Calculated properties

formula & space group & case & method & remark & formation energy from the elements [eV atom⁻¹] \\
\hline
GaAl$_{2}$F$_{9}$ & P4/mmm, tetragonal & - & PBE & - & -3.2 \\
Na2NbNO6 & R32 & - & revPBE & - & -1.3 \\
Li2Nb2O3Se3 & R3 & - & PBE & doubtful: it includes the strain energy of another functional's geometry & -1.5 \\
GaAlAsSb & R3m, rhombohedral & - & PBE+D3(BJ) & - & -0.2 \\
NaSbTe$_{2}$ & R$\bar{3}$m, rhombohedral & - & PW91 & doubtful: it includes the strain energy of another functional's geometry & -0.5 \\
Y$_{3}$Sc$_{4}$N$_{7}$ & R$\bar{3}$m, rhombohedral & R$\bar{3}$m atomic arrangement with 14% mixed pairs & LDA & doubtful: it includes the strain energy of another functional's geometry & -2.4 \\
Y$_{3}$GaN$_{4}$ & Pm$\bar{3}$m, cubic & - & PBE & doubtful: it includes the strain energy of another functional's geometry & -1.2 \\
GeBiSbSe$_{4}$ & I$\bar{4}$m2, tetragonal & - & PW91 & - & -0.2 \\